First-principles data

bare Mo(110) slab, surface Mo atom (bonded to 10 Mo, and to F and S of the adsorbate; level with the adsorbate-free surface's top heavy atom; one of 3 alike) beside reacted SF4 (split into S (on Mo) and 4 × F (on Mo)), coverage 0.89 per nm² by PBEsol ΔSCF on r²SCAN+rVV10 geometries (remark: its lab check passed, but had no case like this; other products may be lower) -> core-level Mo 3d5/2 binding energy (from the Fermi level, calibrated to one measured line) 227.91 eV, core-level Mo 3d5/2 binding-energy shift (relative to the substrate's own line) 0.02 eV